First-principles data

TaBiO₄ (P2/c), on the lattice of InTaO4 / PBEsol / mh* (harmonic average over directions) 1.009 m0 / G_VRH 32.72 GPa / Hill-averaged Young's modulus 88.18 GPa / ν (Hill average) 0.347 / longitudinal sound velocity vl (polycrystalline) 3.673 km s⁻¹
Mg₆Se₅S (P6̄2m) / r2SCAN / mh* (harmonic average over directions) 0.503 m0